Calculated properties

compound & symmetry & case & functional & theoretical VBM–CBM gap [eV] \\
\hline
V2WRh & P4/mmm, No. 123 & - & rVV10 & 0.0 \\
Sc5Au4In & P4/mmm, No. 123 & (101) surface plane, d_slab = 6.6 Å & r²SCAN & 0.0 \\